{"formula": "Ta2Pt2SiGe", "sg": "Pmn21", "xc": "BLYP", "remark": "doubtful: it includes the strain energy of another functional's geometry", "mixing energy relative to TaPtSi and TaPtGe in the Pnma structure [meV atom⁻¹]": 4.330}